Task: estimate the B3LYP result for Ti$_{2}$AlCuO$_{6}$ (#146).
Answer: theoretical widest DOS gap near the Fermi level E$_{F}$ 2.528 eV and theoretical energy gap between occupied and unoccupied states 2.528 eV

Task: estimate the PBE result for the (10$\bar{1}$0) face of delta′-NbN (#194) (10.3 Å film).
Answer: work function Φ 3.7 eV
In the lab, NbN (phase not stated) shows a work function of 3.92 eV.

Task: estimate the WC result for TiZrHf$_{4}$N$_{6}$ (#12).
Answer: heat of formation -2.1 eV per atom

Q: What does PBE+D3(BJ) give for MgGeO$_{3}$ (#155)?
A: The heat of formation is -2.1 eV per atom.
Experiment gives MgGeO3 (phase not stated) a formation enthalpy of -1208.3 kJ/mol (298 K).